Formula; Case; Functional; Remark; Tilt of the tails from the surface normal [degrees]
unmodified cobalt (0001); ordered monolayer of the thiol C12H26S (R-SH → RS* + ½ H2, R = dodecyl), 3.81 molecules/nm², 1 per cell; rev-vdW-DF2; "this kind of calculation missed its lab check; such tilts were far too large"; 50
bare Ni(111); ordered monolayer of the sulfonic acid C8H18O3S (R-SO3H → RSO3* + ½ H2, R = octyl), 3.85 molecules per nm², 1 per cell; rev-vdW-DF2; "this kind of calculation missed its lab check; such tilts were far too large"; 50
unmodified aluminum (111); ordered monolayer of the thiol C11H22S (R-SH → RS* + ½ H2, R = undec-10-enyl), 4.84 molecules/nm², 1 per cell; rev-vdW-DF2; "this kind of calculation missed its lab check; such tilts were far too large"; 34
uncoated MgO(100) substrate; ordered monolayer of the amine C10H6F17N (R-NH2 → RNH2*, R = 1H,1H,2H,2H-perfluorodecyl), 2.84 molecules/nm², 1 per cell; rev-vdW-DF2; "this kind of calculation missed its lab check; such tilts were far too large"; 43
unmodified platinum (111); ordered monolayer of the phosphonic acid C8H19O3P (R-PO(OH)2 → RPO3H* + ½ H2, R = octyl), 3.75 molecules/nm², 1 per cell; rev-vdW-DF2; "this kind of calculation missed its lab check; such tilts were far too large"; 52